First-principles data

transition-state theory on r2SCAN+rVV10 gives the reaction O-[C4H12NSi]* + HfI4 → O-HfI3* + [C4H12NSi]I at a full inhibitor layer of bis(dimethylamino)dimethylsilane (bound by SiMe2(NMe2)2 + H* → SiC4H12N* + C2H7N; 1.7 per nm²), less one molecule per cell, on amorphous HfO2 with 6.7 OH/nm² (surface cell area 1.19 nm², p = 10 Pa) (remark: not checked against measurements; one patch of a glass that a learned potential made; with estimated vibrations) a log10 of the site-normalised net rate (s⁻¹) at 150 °C, parallel reactions not considered of -5.5, a log10 of the site-normalised net rate (s⁻¹) at 250 °C, parallel reactions not considered of -4.8 and a log10 of the site-normalised net rate (s⁻¹) at 350 °C, parallel reactions not considered of -4.4.
transition-state theory on ωB97M-V//r2SCAN+rVV10 gives the reaction [C2H3O2]* + HfCl4 → Cl* + [C2H3O2]HfCl3 at a full inhibitor layer of acetic acid (bound by AcOH + OH* → C2H3O2* + H2O; 0.7 per nm²) on methylated amorphous SiO2 with 2.8 Si-CH3/nm² and 1.4 OH/nm² (model of SiOCH) (surface cell area 1.45 nm², p = 10 Pa) (remark: not checked against measurements; one patch of a glass that a learned potential made; the slab may have a lower form; with estimated vibrations) a log10 k_fwd (k_fwd in s⁻¹, adsorbed reactant) at 250 °C of -1.2.
rev-vdW-DF2 predicts that the Si-terminated ZrSi2(021) surface with one Si atom at 5.6 Å depth replaced by Al (axes c < a < b) (remark: this method missed its lab check on pure metals) has a substitution energy of Al for Si relative to bulk Al and bulk Si of 0.54 eV.
ωB97M-V//ωB97X-D3(BJ) gives the gas-phase dissociative ionization e⁻ + InCpMe → InCp + CH3⁺ + 2 e⁻ (remark: not checked against measurements) a thermochemical onset at 0 K of 9.94 eV.
r2SCAN+rVV10//rev-vdW-DF2 gives RhCl(CO)_ads → RhCl_ads + CO_ads on the Rh(111) slab (areal density of preadsorbed CO = 6.0 nm⁻²) (supercell area of 1.01 nm²) (remark: the same calculation in rev-vdW-DF2 missed its lab check on clean surfaces' barriers; only an estimate, as no saddle converged; the slab's lower magnetic state isn't used) an activation barrier relative to the adsorbed reactant of 0.81 eV and a transition-state energy relative to that on the clean surface, both referenced to the gas phase of 0.61 eV.
scalar-relativistic r2SCAN gives an isolated pair of neutral Li and Te atoms (lowest electronic state found, positive if the Te end is positive) a dipole moment at R = 0.8 Å of 0.77 D, a dipole moment at R = 0.9 Å of 0.61 D, a dipole moment at R = 1 Å of 0.14 D, a dipole moment at R = 1.1 Å of -0.71 D, a dipole moment at R = 1.2 Å of -1.71 D and a dipole moment at R = 1.3 Å of -2.44 D.
HSE06 hybrid DFT gives Se_O in ferroelectric orthorhombic zirconium dioxide (site 4a, local environment Zr: 3, O: 1, mean bond length at the site 2.23 Å) (remark: the host's gap may be too narrow) a transition level ε(4+/2+) measured from the VBM of 1.44 eV, a transition level ε(4+/2+) measured down from the CBM of 4.09 eV, a transition level ε(2+/0) measured from the VBM of 2.17 eV and a transition level ε(2+/0) measured down from the CBM of 3.36 eV.
B2GP-PLYP-D3(BJ)//ωB97X-D3(BJ) gives the Ru(CO)3⁻ + I dissociation channel of electron attachment to an isolated RuI(CO)3 molecule (remark: not checked against measurements) a thermochemical onset at 0 K of 0.35 eV.
HSE06 on r2SCAN+rVV10 geometries predicts that polar orthorhombic (Pca21) HfO2 with Er on 6.25% of the cation sites and compensating vacancies on 1.56% of the O sites (stress-free, one quasi-random Hf30Er2O63 cell) (remark: not checked against measurements; 4f levels left out) has a computed E_gap (counting any defect levels) of 4.93 eV.
r2SCAN meta-GGA predicts that a Zn atom (bonded to 4 O; 2.58 Å from the defect) at interstitial H (charge -1; as a hydroxyl; nearest metals Zn at 2.4 Å, Zn at 2.5 Å, Zn at 2.6 Å, In at 2.8 Å and Zn at 3.1 Å) in amorphous In-Ga-Zn oxide (In:Ga:Zn = 1:1:2) (remark: such values missed their lab check; a learned potential made the glass; it may ionize in a larger cell; metals trap two of the electrons, and in HSE06 such forms are almost never as stable as charge +1) has a ⁶⁷Zn C_Q of -27.3 MHz and a η_Q of 0.13.
r2SCAN ΔSCF gives a Zn atom (with a share of the trapped electrons; neighbours O at 1.98, 2.06, 2.09 and 2.22 Å; nearest metal In at 2.55 Å; 2.3 Å from the defect) at an O vacancy holding one H (charge -1; as H on metal; the missing O was bonded to 2 In, 1 Ga and 1 Zn; nearest metals Ga at 2.0 Å, In at 2.2 Å, In at 2.2 Å, Zn at 2.3 Å and In at 3.4 Å) in amorphous phase of In-Ga-Zn-O with 5:1:3 cation stoichiometry (remark: not checked against measurements; a learned potential made the glass; it may ionize in a larger cell; metals trap two of the electrons, and in HSE06 such forms are almost never as stable as charge +1; without the cell's charged background, about 0.2 eV higher per unit of positive charge) a Zn 2p chemical shift in binding energy, referenced to the average of all Zn sites in the defect-free film of -0.40 eV.
r2SCAN meta-GGA predicts that an O atom (bonded to 1 In, 1 Ga and 1 Zn; 3.13 Å from the defect) at interstitial H (charge -1; as H on metal; nearest metals Ga at 1.6 Å, In at 2.5 Å, Zn at 3.3 Å, Zn at 3.3 Å and In at 3.3 Å) in amorphous phase of In-Ga-Zn-O with 2:2:1 cation stoichiometry (remark: such values missed their lab check; a learned potential made the glass; usually not the lowest form at this charge) has a ¹⁷O C_Q of 4.79 MHz and a η_Q of 0.84.
rev-vdW-DF2 gives the reaction Ta(CH3)* → Ta* + CH3* on N-terminated ε-TaN(10-11) (remark: this method missed its lab check) an activation barrier relative to the adsorbed reactant of 0.98 eV.
HSE06 on r2SCAN geometries gives an O atom (bonded to 2 In and 1 Ga; 2.74 Å from the defect) at interstitial H (charge +1; as a hydroxyl; nearest metals In at 2.5 Å, Ga at 2.5 Å, Zn at 2.5 Å, In at 2.5 Å and In at 3.0 Å) in amorphous InGaZnO4 (remark: such values missed their lab check; a learned potential made the glass; the sign means little, as η is near 1) a ¹⁷O C_Q of 3.94 MHz.
B2GP-PLYP-D3(BJ)//ωB97X-D3(BJ) gives the gas-phase dissociative electron attachment e⁻ + GaH2(OiPr) → GaH(OiPr) + H⁻ (remark: not checked against measurements) a thermochemical onset at 0 K of 2.80 eV.
r2SCAN+rVV10 gives the reaction N-H* + Si2Cl6 → N-Si(SiCl3)Cl2* + HCl (first ligand exchange; SiCl3 = trichlorosilyl) on β-Si3N4(0001) with 6.0 NH2 and 6.0 NH per nm² (1.50 nm² cell) (remark: this method missed its lab check on barriers) an energy barrier measured from the adsorbed state of 0.62 eV and a relative energy of the transition state (zero = separated reactants) of -0.16 eV.